First-principles data

crystal, space group, system, functional, remark, result
MgAg2ZrSe4, "I-4, #82", "+3.6% biaxial strain in the (001) plane, other dimensions held", DFT-PBEsol, -, mh* (harmonic average over directions) 1.048 m₀; E_strain 21.22 meV atom⁻¹; direction-averaged in-plane stress σip (positive for tension) 3.283 GPa
MnIn12, Im-3, -, DFT (r2SCAN), -, electronic DOS in a window of about ±0.4 eV centered on the Fermi energy 0.466 states/eV per atom; spin polarization ratio near the Fermi energy -15.86 %; highest spin magnetic moment among all atomic sites 4.075 μ_B
Zr3TaNb8, R3m, -0.5% biaxial strain in the (10-10) plane, DFT-PBEsol, -, V/N 19.1 Å3/atom
FeCoAl4O8, F-43m, -, HLE17, not the ground state, total magnetic moment per atom 0.50 Bohr magnetons per atom
CrMo2O8, P-3m1, -, N12-SX, -, calculated band-gap energy 0.00 eV
V6NiP, "P-3, #147", -, DFT (r2SCAN), -, density 6.647 g/cm^3; average distance from each atom to its closest neighbor 2.368 angstrom; cell length a 6.536 angstrom; lattice parameter c 8.009 angstrom
tetragonal Rh2CoSb, -, -, DFT-PBEsol, -, formation energy -0.20 eV/atom
Ti4Mg3, I4/mmm, -, WC, doubtful: it includes the strain energy of another functional's geometry, formation energy 0.04 eV/atom